Calculated properties

| compound | symmetry | case | method | result |
|---|---|---|---|---|
| Sc3Zr | P4/mmm | (110) surface, 11.3 Å thin film | HSE | average DOS within approximately ±0.2 eV of the Fermi level 1.097 states/eV per atom |
| IrCo3Te8 | C2/m | sheet, 1 layer | GGA-PBEsol | average DOS within approximately ±0.2 eV of the Fermi level 0.628 states/eV per atom |
| RuPt4Pd3 | I4/mmm | (100) surface, 5.8 Å thin film | HSE | average DOS within approximately ±0.2 eV of the Fermi level 0.985 states/eV per atom |
| RuNi | P3m1 | (11-20) surface, 3.9 Å thin film | r²SCAN | average DOS within approximately ±0.2 eV of the Fermi level 1.014 states/eV per atom; DOS spin polarization near EF -20.93 %; largest atomic spin magnetic moment 1.317 μ_B |